First-principles data

[HSE06-D3(BJ)//r2SCAN+rVV10] α-quartz SiO2(10-10) with 7.6 vicinal silanols per nm², etch step (*O)3SiF + HF(g) + NH3(g) → (*O)2SiF2 + *OH + NH3(g) (HF breaking the Si-O back bond, with NH3 as the proton's relay), 1.31 nm² cell (remark: r2SCAN+rVV10 missed its lab check on barriers; a higher saddle may lie on the way; a proton is already shared or passed in the adsorbed state; the reference surface relaxed to a lower form): barrier height ΔE‡ above the adsorbed pre-reaction complex = 1.95 eV